Simulation summary

Q: What does DFT (PBEsol) give for MgZn3O4 (Pm) (-1.5% uniaxial strain along [001])?
A: The maximum distance from O to its first-shell neighbors is 1.988 angstrom and the average Poisson strain is 0.544 %.

Q: What does HSE06 hybrid DFT give for La8Pt2Se2TeS3 (C2/m) ((100)-plane biaxial strain: -2.25%)?
A: The calculated band-gap energy is 0.00 eV.

Q: What does r2SCAN meta-GGA give for Co4Pt5 (I4/mmm)?
A: The formation energy is -0.12 eV atom⁻¹.

Task: estimate the r2SCAN meta-GGA result for KAg2AsCl6 (R3) (fixed KAg2SbCl6 cell) (remark: doubtful: it relaxed to a cell whose proportions differ from the given one's by over 8%).
Answer: hole conductivity effective mass (directional harmonic mean) 3.194 m0

In experiments on ZnSe (cubic, F-43m), the band gap is 2.67 eV (300 K).
Q: What does GW (G0W0@r2SCAN) give for 4H-ZnSe (P63mc) (started as P63mc (form 2))?
A: The calculated smallest direct gap is 2.604 eV.

Task: estimate the r2SCAN meta-GGA result for LuSbO4 (P21/c).
Answer: cell volume per atom 12.1 Å^3/atom

Task: estimate the r2SCAN meta-GGA result for ZnSbAs (P3m1) (-3% biaxial strain in the (0001) plane).
Answer: lattice strain Δd/d_0 of the (0001) planes 2.869 %

Q: What does PET-OMat-S (machine-learned potential) give for Mn3Co (I4/mmm) (remark: without LO-TO splitting)?
A: The ω_max(Γ) is 260 cm⁻¹.

Task: estimate the r2SCAN meta-GGA result for Au2InGa4 (C2/m) (remark: doubtful: it includes the strain energy of another functional's geometry).
Answer: formation energy -0.04 eV atom⁻¹

Q: What does r2SCAN meta-GGA give for Nb2Ge (I4/mmm)?
A: The bulk modulus is 180 GPa.

Q: What does HSE12 give for Sc4RhCo2Hg (R-3m) ((0001)-plane biaxial strain: +1.2%)?
A: The calculated band-gap energy is 0.00 eV.

Q: What does r2SCAN meta-GGA give for Ca2CuF8 (C2/m)?
A: The formation energy is -2.88 eV atom⁻¹.

Task: estimate the r2SCAN meta-GGA result for TiIrRhGa (I-4m2).
Answer: formation energy -0.93 eV atom⁻¹

Q: What does PET-OMAD-S (machine-learned potential) give for Ca2LaCuSe4 (Cmmm)?
A: The formation energy is -1.51 eV atom⁻¹.

Task: estimate the DFT (PBEsol) result for K2TaNbO6 (Cm) (under uniaxial strain of +2% in the [001] direction, other dimensions fixed) (remark: doubtful).
Answer: hole conductivity effective mass (directional harmonic mean) 1.597 m0

Task: estimate the HSE06 hybrid DFT result for Co2Ag2CuNi (C2/m).
Answer: density of states within about 0.4 eV of the Fermi energy 0.265 states/eV per atom, spin polarization ratio near the Fermi energy -15.54 % and highest spin magnetic moment among all atomic sites 2.212 μB

Q: What does MACE-MPA-0 (machine-learned potential) give for Pb3Si2C3 (Fmm2) (remark: doubtful: it relaxed to a cell whose proportions differ from the given one's by over 8%; without LO-TO splitting)?
A: The ω_max(Γ) is 822 cm⁻¹.

Q: What does r2SCAN meta-GGA give for Mg2PtGaO6 (R3)?
A: The formation energy is -1.89 eV atom⁻¹.

Task: estimate the r2SCAN meta-GGA result for Re2GaC (P63/mmc) (at 2.5 GPa).
Answer: density of states within about 0.2 eV of the Fermi energy 0.756 states/eV per atom

Q: What does DFT (PBEsol) give for Sc4O (Cmce)?
A: The formation energy is -1.22 eV atom⁻¹.

Task: estimate the DFT (PBEsol) result for FeCo3Ni2 (Cmmm).
Answer: cell volume per atom 10.6 Å^3/atom

Q: What does PET-MAD-S 1.6 (machine-learned potential) give for V2PdAuS4 (P-31m)?
A: The formation energy is -0.86 eV atom⁻¹.

Task: estimate the r2SCAN meta-GGA result for CrRu6Sn (P4/mmm).
Answer: cell volume per atom 14.1 Å^3/atom

Task: estimate the r2SCAN meta-GGA result for NaRuBi2O6 (R3).
Answer: calculated band-gap energy 0.00 eV